Calculations on the reaction O-Ni(C5H5)* + NH3 → O-Ni(NH2)* + CpH (co-reactant's ligand exchange; following O-H* + NiCp2 → O-Ni(C5H5)* + CpH; the grafted Ni is bonded to one O of the surface) on α-cristobalite SiO2(101) with 4.9 single silanols per nm² (1.63 nm² cell) with transition-state theory on ωB97M-V//r2SCAN+rVV10 (remark: r2SCAN+rVV10 missed its lab check on barriers; the products lie above the transition state) yield a log10(k/s⁻¹) from the adsorbed state at 400 °C of -3.3. With transition-state theory on rev-vdW-DF2//r2SCAN+rVV10, we obtain for the reaction WF5* → WF4* + F* (further dissociation; following WF6 → WF5* + F*; the grafted W is bonded to three Rh of the surface) on bare Rh(111) (0.99 nm² cell) (remark: not checked against measurements; its electronic state is in doubt; r2SCAN+rVV10's magnetism here may be an artefact) a log10[k(100 °C)/s⁻¹] of 6.8, a log10[k(200 °C)/s⁻¹] of 8.0, a log10[k(300 °C)/s⁻¹] of 8.8 and a log10[k(400 °C)/s⁻¹] of 9.4. With transition-state theory on rev-vdW-DF2//r2SCAN+rVV10, we obtain for the reaction Bi (adatom) + Si (top layer) → Bi (top layer) + Si (adatom) (an adatom's exchange into the top layer) on clean Si0.75Ge0.25(001)-(2×1) with a_in-plane = a_Si (ε = −1.0%) (surface cell area 2.36 nm²) (remark: not checked against measurements; one random arrangement of the alloy) a log10[k(400 °C)/s⁻¹] of 5.7, a log10[k(600 °C)/s⁻¹] of 7.4, a log10[k(800 °C)/s⁻¹] of 8.5 and a log10[k(1000 °C)/s⁻¹] of 9.3. With transition-state theory on r2SCAN+rVV10, we obtain for the reaction SiH4 → SiH3* + H* (dissociative adsorption) on Al(111) clean surface (surface cell area 1.10 nm²) (remark: this method missed its lab check on barriers; a barrierless path may exist; a higher saddle may lie on the way) a log10(k/s⁻¹) from the adsorbed state at 300 °C of 5.6.